Within rev-vdW-DF2, La₂PtAlSn₂ (space group Imm2) (+2.4% equibiaxial strain in (001)) is found to have a theoretical band gap of 0.00 eV.
La₄FeCuO₈ (space group Cmmm) (-1.6% equibiaxial strain in (010)) was studied in PET-OMat-S (machine-learned potential), where its energy relative to the unstrained cell equals 6.478 meV/atom and its mean in-plane stress, positive in tension equals -4.453 GPa.